Calculated properties

Li$_5$CaF$_7$ (space group Cmcm, orthorhombic) | r2SCAN meta-GGA | calculated density: 2.89 g/cc | E$_{compound}$ − E$_{competing}$ phases: 48 meV/atom | atomization energy per atom: 4.61 eV per atom
Y$_2$O$_3$ (space group R-3c, rhombohedral), nonmagnetic calculation | r2SCAN meta-GGA | calculated density: 5.15 g/cc | atomization energy per atom: 7.17 eV per atom; vs observed: Y2O3 (Ia-3): cohesive energy = 6.92 eV per atom; Y2O3 (cubic, Ia-3): density = 5 g/cm³
Ba3Sb2P4 (space group P21/c) | r2SCAN meta-GGA | calculated density: 4.62 g/cc | atomization energy per atom: 3.68 eV per atom
CaPbSnGeTe$_4$ (space group Pmmm, orthorhombic) | r2SCAN+rVV10 | calculated density: 6.29 g/cc | E$_{compound}$ − E$_{competing}$ phases: 58 meV/atom | atomization energy per atom: 3.49 eV per atom | Fermi-level density of states: 0.01 per eV per atom
NiIn3O6 (space group Pa-3) | r2SCAN+U | calculated density: 6.79 g/cc | E$_{compound}$ − E$_{competing}$ phases: 75 meV/atom
TaNb$_7$Mn$_{16}$Sn$_8$ (space group F-43m, cubic) | r2SCAN meta-GGA | calculated density: 8.19 g/cc | E$_{compound}$ − E$_{competing}$ phases: 36 meV/atom | atomization energy per atom: 4.17 eV per atom | Fermi-level density of states: 0.42 per eV per atom
SrSnO2 (space group P4/nmm) | r2SCAN meta-GGA | calculated density: 6.00 g/cc | E$_{compound}$ − E$_{competing}$ phases: 51 meV/atom | atomization energy per atom: 4.95 eV per atom | Fermi-level density of states: 0.07 per eV per atom
anti-Ruddlesden-Popper Ca4Sb2O (space group I4/mmm) | r2SCAN meta-GGA | calculated density: 3.90 g/cc | E$_{compound}$ − E$_{competing}$ phases: -71 meV/atom | atomization energy per atom: 4.18 eV per atom
MnAl$_3$Ge (space group Cmcm, orthorhombic) | r2SCAN meta-GGA | calculated density: 4.36 g/cc | E$_{compound}$ − E$_{competing}$ phases: 119 meV/atom | atomization energy per atom: 3.64 eV per atom | Fermi-level density of states: 0.43 per eV per atom
CaRuSb$_2$Te$_6$ (space group P2/m, monoclinic) | r2SCAN meta-GGA | calculated density: 5.94 g/cc | E$_{compound}$ − E$_{competing}$ phases: 47 meV/atom | atomization energy per atom: 3.23 eV per atom
Sn$_3$Te$_2$S$_{10}$ (space group C2/m, monoclinic) | r2SCAN+rVV10 | calculated density: 4.32 g/cc | atomization energy per atom: 3.35 eV per atom
Nb$_2$HgZn$_2$Al$_2$Si$_2$ (space group Cmcm, orthorhombic) | r2SCAN meta-GGA | calculated density: 7.08 g/cc | atomization energy per atom: 3.96 eV per atom | Fermi-level density of states: 0.19 per eV per atom
Ti$_2$FeNiPbSb (space group R3m, rhombohedral) | DFT (PBEsol) | calculated density: 8.64 g/cc | Fermi-level density of states: 0.94 per eV per atom
Nb$_6$Ga$_4$H (space group Pm, monoclinic) | r2SCAN meta-GGA | calculated density: 8.23 g/cc | atomization energy per atom: 5.21 eV per atom | Fermi-level density of states: 0.298 per eV per atom
Ir$_2$Si$_3$Te$_3$ (space group R-3, rhombohedral) | r2SCAN+rVV10 | calculated density: 8.22 g/cc | E$_{compound}$ − E$_{competing}$ phases: 6 meV/atom | atomization energy per atom: 5.08 eV per atom
MgAlGeN$_3$ (space group P2$_1$, monoclinic) | r2SCAN meta-GGA | calculated density: 4.07 g/cc | E$_{compound}$ − E$_{competing}$ phases: 3 meV/atom | atomization energy per atom: 4.95 eV per atom
Ni$_2$AlSi (space group P4/mmm, tetragonal) | r2SCAN meta-GGA | calculated density: 6.35 g/cc | atomization energy per atom: 4.93 eV per atom | Fermi-level density of states: 0.231 per eV per atom
Hf6AlP2 (space group I4/mmm) | r2SCAN+rVV10 | calculated density: 10.65 g/cc | E$_{compound}$ − E$_{competing}$ phases: 226 meV/atom | atomization energy per atom: 6.31 eV per atom | Fermi-level density of states: 0.43 per eV per atom
Ni$_6$PdPt (space group Fm-3m, cubic) | r2SCAN meta-GGA | calculated density: 11.47 g/cc | E$_{compound}$ − E$_{competing}$ phases: 16 meV/atom | atomization energy per atom: 4.74 eV per atom | Fermi-level density of states: 1.17 per eV per atom
LiCoMnO$_4$ (space group Imma, orthorhombic) | r2SCAN+U | calculated density: 4.73 g/cc
Ba$_3$MoOSe$_4$ (space group P-1, triclinic) | r2SCAN meta-GGA | calculated density: 5.11 g/cc | E$_{compound}$ − E$_{competing}$ phases: 90 meV/atom | atomization energy per atom: 4.73 eV per atom | Fermi-level density of states: 0.09 per eV per atom
Si3As4 (space group P-43m) | r2SCAN+rVV10 | calculated density: 4.26 g/cc | atomization energy per atom: 3.87 eV per atom
AgCoS$_2$ (space group R-3m, rhombohedral) | r2SCAN+rVV10 | calculated density: 5.66 g/cc | atomization energy per atom: 3.99 eV per atom
CoB$_2$O$_3$F(NO$_3$) (space group R3, rhombohedral) | r2SCAN+U+rVV10 | calculated density: 2.99 g/cc | E$_{compound}$ − E$_{competing}$ phases: 45 meV/atom
BiHg3Se4I (space group P63mc) | r2SCAN meta-GGA | calculated density: 7.40 g/cc | E$_{compound}$ − E$_{competing}$ phases: 32 meV/atom | atomization energy per atom: 1.98 eV per atom
HfZr$_3$Re$_6$Zn$_2$ (space group P3m1, trigonal) | r2SCAN meta-GGA | calculated density: 13.89 g/cc | E$_{compound}$ − E$_{competing}$ phases: 16 meV/atom | atomization energy per atom: 6.36 eV per atom | Fermi-level density of states: 0.46 per eV per atom
Li$_5$BiO (space group P2$_1$2$_1$2$_1$, orthorhombic) | r2SCAN meta-GGA | calculated density: 4.04 g/cc | E$_{compound}$ − E$_{competing}$ phases: 18 meV/atom | atomization energy per atom: 3.05 eV per atom
Mn4Ni2PdCu9 (space group P4/mmm) | r2SCAN meta-GGA | calculated density: 8.59 g/cc | E$_{compound}$ − E$_{competing}$ phases: 48 meV/atom | atomization energy per atom: 3.94 eV per atom | Fermi-level density of states: 0.42 per eV per atom
Zr$_2$TiO$_6$ (space group P2$_1$/c, monoclinic) | r2SCAN meta-GGA | calculated density: 5.27 g/cc | E$_{compound}$ − E$_{competing}$ phases: 20 meV/atom | atomization energy per atom: 7.26 eV per atom
TiCr$_4$B$_{10}$ (space group P-6m2, hexagonal) | r2SCAN meta-GGA | calculated density: 5.08 g/cc | E$_{compound}$ − E$_{competing}$ phases: 30 meV/atom | atomization energy per atom: 5.84 eV per atom | Fermi-level density of states: 0.26 per eV per atom
Sc$_2$Ge$_2$TeF$_{13}$ (space group P2$_1$/c, monoclinic) | r2SCAN+rVV10 | calculated density: 4.23 g/cc | E$_{compound}$ − E$_{competing}$ phases: 47 meV/atom | atomization energy per atom: 4.87 eV per atom
NdCuO$_3$ (space group R-3c, rhombohedral) | HSE06 hybrid DFT | calculated density: 7.63 g/cc | E$_{compound}$ − E$_{competing}$ phases: 86 meV/atom